Compound	Symmetry	System	Method	Remark	Result
tetragonal scandium tin oxide Sc2SnO2 (100)	No. 139	3.6 Å film	PBEsol	-	density of states within about 0.2 eV of the Fermi energy 0.785 states/eV per atom
tetragonal intermetallic FeCo4Al5	No. 123	V_Fe^{0} defect, 40-atom cell, from the pure elements	MACE-MPA-0 (machine-learned potential)	-	energy of formation 0.70 eV
triclinic hafnium zirconium tin selenide Hf2ZrSn2Se10	No. 2	Zr_Hf^{0} defect, 30-atom cell, from the pure elements	HSE06+D3(BJ)	doubtful: it includes the strain energy of another functional's geometry	energy of formation -0.03 eV
tetragonal intermetallic TaNi4Al5 (110)	No. 123	4.0 Å film	PBEsol	doubtful	density of states within about 0.2 eV of the Fermi energy 0.595 states/eV per atom
rhombohedral magnesium lead sulfide MgPbS2 (11-20)	No. 166	3.9 Å film	r²SCAN	-	electron affinity (EA) 2.46 eV
tetragonal intermetallic Y2NiAl8	No. 123	Ni_Al^{0} defect (site 3 of 3), 33-atom cell	r²SCAN	-	mean outward displacement of first-shell atoms from the defect site -0.067 angstrom; maximum host-atom displacement 0.332 angstrom
Hf3Mo2Pd	Cmmm	-	PBEsol	-	V/N 17.6 A^3/atom
trigonal Sc3Ir3Ge2Si	No. 157	Sc_Ir^{0} defect, 27-atom cell, from the pure elements	TPSS	doubtful: it includes the strain energy of another functional's geometry	energy of formation 1.06 eV
orthorhombic francium gold bromide Fr4AuBr3	No. 65	V_Au^{0} defect, 32-atom cell, from the pure elements	r2SCAN+rVV10	-	energy of formation 0.50 eV
hexagonal intermetallic NbCu2	No. 191	-	HSE06	-	density of states within about 0.2 eV of the Fermi energy 0.216 states/eV per atom; avg. Fermi velocity v_F 6.560 10⁵ m/s
tetragonal cadmium zirconium oxide Cd2ZrO4	No. 95	-	MACE-MPA-0 (machine-learned potential)	-	formation enthalpy -2.15 eV/atom
cubic intermetallic HfPtNi4	No. 216	Co_Pt defect, 1 in 4	BEEF-vdW	doubtful: the run may have ended in a false, metastable or unconverged electronic or spin state	density of states within about 0.4 eV of the Fermi energy 1.319 states/eV per atom; net spin magnetization integrated over the cell 0.002 μ_B; largest on-site spin moment 0.000 μ_B
CaRhZn2	Cmcm	-	optB88-vdW	-	calculated E_gap 0.00 eV
triclinic Hf4Zr3C2N5	No. 1	V_Hf^{0} defect (site 1 of 4), 42-atom cell, from the pure elements	PET-OMat-S (machine-learned potential)	-	energy of formation 2.40 eV
In3NP2	Cmc21	(110) surface, 3.8 Å film	PBEsol	-	surface energy σ 0.54 J m-2
cubic LaAlO3	-	-	AM05	-	conduction-band effective mass 0.53 m₀
tetragonal intermetallic Ag4Zn5Al	No. 123	-	PBEsol	-	density of states within about 0.2 eV of the Fermi energy 0.277 states/eV per atom
SrMgAuAg	R3m	(11-20) surface, 14.0 Å film	PBEsol	-	electron work function 3.51 eV
rhombohedral palladium indium sulfide Pd3In2S2	No. 166	O_S defect, 1 in 8	SG4	-	density of states within about 0.4 eV of the Fermi energy 0.427 states/eV per atom
tetragonal intermetallic Rh3Zn	No. 139	In_Zn defect, 1 in 8	PBEsol+DMFT	-	largest paramagnetic-state d-shell local moment at long times 0.101 μ_B; instantaneous d-shell moment (maximum over sites) 1.246 μ_B
orthorhombic Ti3NbC2N2	No. 65	V_C^{0} defect, 32-atom cell	r²SCAN	-	density of states within about 0.4 eV of the Fermi energy 0.370 states/eV per atom
tetragonal zirconium nitride Zr4N5 (100)	No. 87	3.6 Å film	MS0	doubtful: it includes the strain energy of another functional's geometry	surface energy σ 1.46 J m-2
triclinic PbBi3Fe3TiO12	No. 1	Pb_Bi^{0} defect (site 2 of 3), 40-atom cell, from the pure elements	PBEsol	not the ground state; doubtful: the cell isn't fully relaxed	energy of formation 0.23 eV
tetragonal cobalt hafnium silicide Co2HfSi2	No. 139	In_Hf defect, 11.1% In	r2SCAN+rVV10	-	density of states within about 0.4 eV of the Fermi energy 0.487 states/eV per atom
rhombohedral TlO3Cl (11-20)	No. 160	8.9 Å film	PBEsol	-	surface energy σ 0.13 J m-2
trigonal Mg2Ti4CN (11-20)	No. 164	6.1 Å film	PBEsol	-	density of states within about 0.2 eV of the Fermi energy 0.989 states/eV per atom
hexagonal intermetallic VNiGa (11-20)	No. 194	8.2 Å film	MACE-MPA-0 (machine-learned potential)	-	surface energy σ 1.69 J m-2
monoclinic intermetallic Fe2RuCo5Ni2	No. 8	-	r²SCAN	-	density of states within about 0.4 eV of the Fermi energy 0.876 states/eV per atom; spin polarization near E_F -53.91 %; largest on-site spin moment 2.777 μ_B
hexagonal intermetallic Y3Cu2In3	No. 189	-	PBEsol	-	density of states within about 0.2 eV of the Fermi energy 0.593 states/eV per atom; G_VRH 35.73 GPa; modulus of elasticity (Hill average) 92.34 GPa; C11 118.5 GPa; C12 55.06 GPa; C13 59.73 GPa
Ga2AlN3	C2221	neutral Ga vacancy (site 1 of 2), 48-atom cell, from the pure elements	PBEsol	-	energy of formation 7.62 eV
dhcp FeH	P63/mmc	(11-20) surface, 3.9 Å film	r²SCAN	-	z_max − z_min of the slab's atomic positions 2.454 angstrom; shortest interatomic distance 1.805 angstrom
tetragonal indium tin sulfide In2SnS (110)	No. 122	8.8 Å film	PBEsol	-	electron affinity (EA) 3.91 eV